Computed values

Calculations on neutral molybdenum on the tantalum site (Mo_Ta) in MoTaS2Se2 [P-6m2] (24-atom host supercell, chemical potentials taken from the elemental phases) with PBE+D3(BJ) yield a formation energy of 0.5 eV.
Calculations on antimony incorporated on the sulfur sublattice (Sb_S) (site 3 of 3) in TiMoS3Se [P3m1] (1 out of 12) with rSCAN yield a density of states within about 0.4 eV of the Fermi level of 0.319 states/eV per atom.
Calculations on the ordered Ge0.5Si0.5O2(1 1 0) surface [C2221] (10.2 Å thick layer) with HSE06@PBE yield a computed smallest direct gap of 5.793 eV.
Calculations on In3AsSb2 [Imm2] with DFT (r2SCAN) yield a volume of 33 Å³ per atom.
Calculations on PtPdTe4 (platinum palladium telluride) [P21/c] with hybrid DFT (HSE06) yield a computed band gap of 0.0 eV.
With SevenNet-0 (machine-learned potential), we obtain for a neutral C vacancy (next to 3 Ga and 1 V) in GaVC2 [R3m] (28-atom cell, from the pure elements) a formation energy of -1.3 eV.
Calculations on Zn substituting for Na in Na2SiO3 [Cmc21] (12.5% Zn) with DFT (PBE) (remark: doubtful) yield a net spin moment of the cell of 0.371 μB and a largest spin moment on one atom of 0.113 μB.
Calculations on the intermetallic RbSn3(0001) surface [P63/mmc] (8.1 Å thick layer) with DFT (PBEsol) (remark: doubtful) yield a density of states within about 0.2 eV of the Fermi level of 0.398 states/eV per atom.
With DFT (PBEsol), we obtain for a (100) film of Pd2Au3 (about 8 Å thick ({211} on the underlying cubic axes)) a work function of 5.1 eV.
With SevenNet-l3i5+D3(BJ) (machine-learned potential), we obtain for neutral indium on the tellurium site (In_Te) (next to 3 In) in In3GaTe2Se2 [P3m1] (32-atom host supercell, chemical potentials taken from the elemental phases) a formation energy of 1.3 eV.
Calculations on Cs2Mg2Br3I3 [P-6m2] with PET-OMat-S (machine-learned potential) yield a volume of 40 Å³ per atom.
With r2SCAN+rVV10, we obtain for a sheet of CuSn3O4 [Pmm2] (1 layer) (remark: doubtful) a work function of 5.0 eV.
Calculations on TaNbN2 [P-6] with RPBE yield a volume of 12 Å³ per atom.
With DFT (PBE), we obtain for the ordered CoGe0.5Si0.5(1 0 0) surface [P21] (4.5 Å thick layer) a work function of 4.3 eV.
Calculations on a sheet of Bi2Sb2Se3Te3 [C2/m] (1 layer) with MACE-MPA-0+D3(BJ) (machine-learned potential) yield a cleavage energy of 0.4 J/m².
Calculations on a thin (001)-oriented layer of MgO (magnesium oxide) (approx. thickness 8 Å, Cu instead of the outermost Mg) with PBE+D3 yield a density of states within about 0.2 eV of the Fermi level of 0.453 states/eV per atom.
Calculations on the Fe2P-type BaCl2(10-10) surface (13.9 Å thick layer) with DFT (PBEsol) yield a mean distance to the nearest neighbour of 3.044 Å, a distance between the film's outermost nuclei of 12.51 Å and a shortest distance between two atoms of 2.940 Å.
With DFT (PBEsol), we obtain for Ga3Al3AsP5 [Cm] a formation energy of -0.5 eV per atom.
With DFT (PBEsol), we obtain for neutral aluminum on the phosphorus site (Al_P) in GaAlPSb [R3m] (supercell size: 28 atoms) a mean outward shift of the defect site's first shell of neighbours of 0.068 Å and a largest shift of a host atom of 0.141 Å.
With hybrid DFT (HSE06), we obtain for BaTe2O6 [Cmcm] a computed band gap of 3.2 eV.
Calculations on LiCoO2 (lithium cobalt oxide) [P63mc] with DFT (PBE) (remark: doubtful) yield a computed band gap of 1.0 eV.
With LDA+U, we obtain for a freestanding sheet of CrOCl [Pmmn] (number of layers: 2) an ionization potential of 6.8 eV.
Calculations on Cu3Au-type PdAu3 with DFT (PBEsol) yield a density of 17.74 g/cm³, a mean distance to the nearest neighbour of 2.847 Å, a lattice constant a of 4.026 Å, a mean distance from Pd to its 12 nearest neighbours of 2.847 Å and a mean distance from Au to its 12 nearest neighbours of 2.847 Å.
With PBEsol+D3, we obtain for a freestanding sheet of tolbachite (CuCl2) [C2/m] (number of layers: 2) an ionization potential of 6.3 eV.